Computed values

We ran LAK on NbHfSrNaO$_{6}$ [F$\bar{4}$3m] (remark: doubtful) and found that its hole effective mass (harmonic mean over directions) is 1.520 mₑ. When BaHOBr [P6$_{3}$mc] (fixed SrHOBr cell) is calculated with MGGAC (remark: doubtful), the hole effective mass (harmonic mean over directions) is 3.312 mₑ.